Simulation summary

- PbBr$_2$, 2D form, two layers, turned 180°, Br over Pb: DFT (r2SCAN) EA 4.12 eV
- monoclinic PtPdSe$_4$ (space group P2/m, No. 10): AM05 cell volume per atom 20.5 Å³ per atom